Computed values

Task: estimate the OFR2 result for MoHf2C3 (space group P3m1).
Answer: average volume per atom 14.6 Å³ per atom

Task: estimate the PBEsol result for MnP-type WP.
Answer: density of states N(E) averaged over approximately EF ± 0.2 eV 0.403 states/eV per atom

Q: What does LDA give for InGa3P3As (space group Cm)?
A: The formation energy from the elements is -0.32 eV per atom.

Task: estimate the SevenNet-l3i5+D3(BJ) (machine-learned potential) result for CaMg5Se6 (space group C2/m).
Answer: incompressibility 64 GPa

Q: What does SOGGA give for Li2GeSiS4 (space group Fmm2)?
A: The harmonic average of the effective mass of holes over crystal directions is 0.370 m_0.

Task: estimate the LDA result for MgPt2Al (space group P4/mmm).
Answer: density of states N(E) averaged over approximately EF ± 0.2 eV 0.274 states/eV per atom and avg. Fermi velocity vF 7.261 10⁵ m/s

Q: What does r²SCAN give for AgCd2GaSe4 (space group I-42m)?
A: The second-order elastic constant C13 is 48.16 GPa, the second-order elastic constant C33 is 65.15 GPa, the second-order elastic constant C44 is 23.36 GPa, the Voigt-Reuss-Hill Poisson ratio ν_VRH is 0.361, the polycrystalline longitudinal sound velocity is 3.728 km/s and the isotropic aggregate VS is 1.736 km/s.

Q: What does LDA give for AuMgCuZn (space group F-43m)?
A: The formation energy from the elements is -0.24 eV per atom.

Task: estimate the rev-vdW-DF2 result for Pb4AtI7 (space group Cm) (remark: doubtful: it includes the strain energy of another functional's geometry).
Answer: enthalpy of mixing ΔH_mix from the P63mc end members PbAt2 and PbI2 0.224 meV per atom

Task: estimate the r²SCAN result for GeTiO4 (space group P21/c).
Answer: computed E_gap 1.95 eV

Task: estimate the HSE06 result for Ta2Nb2Pt (space group Cm).
Answer: formation energy from the elements -0.34 eV per atom

Q: What does r²SCAN give for Co2NiCdN (space group P4/mmm)?
A: The average volume per atom is 11.2 Å³ per atom.

Task: estimate the HSE06 result for LaAgSb2 (space group P4/nmm).
Answer: average volume per atom 26.6 Å³ per atom

Q: What does r²SCAN give for NiAs-type NbS (space group P63/mmc) (+3% isotropic strain within the (10-10) plane)?
A: The frequency of the lowest Γ-point optical mode (negative values denote imaginary frequencies) is 114.9 cm-1.

Q: What does r²SCAN give for Ge2Si3C3 (space group P3m1) (+4.5% shear, axes [11-20] and [1-100])?
A: The computed E_gap is 0.00 eV.

Q: What does PBEsol give for Cs2Mg3SiAs4 (space group C222)?
A: The electron band mass is 0.22 m_0.